Computed values

At the WC level, AlB4N5 (I-4) (+3% uniaxial strain parallel to [001]) shows a calculated VBM–CBM gap of 3.64 eV. At the evGW0@r2SCAN level, Na2ZnSnCl6 (R3) (at the lattice parameters of Na2CdSnCl6) shows a calculated VBM–CBM gap of 4.86 eV. According to PBE0, Sn2Si5C (I-4) (under biaxial strain of +1.2% in the (001) plane) has a calculated VBM–CBM gap of 1.36 eV. According to PBEsol+DMFT, CoNi2Pd (P4/mmm) (+1% biaxial strain in the (001) plane) has a calculated VBM–CBM gap of 0.00 eV.